First-principles data

Crystal & Space group & Method & Lowest optical phonon at the zone centre (negative if imaginary) [cm⁻¹] \\
\hline
yttrium scandium gallium nitride (YScGaN$_{3}$) & Imm2 & PET-MAD-S 1.6+D3(BJ) (machine-learned potential) & -149.9 \\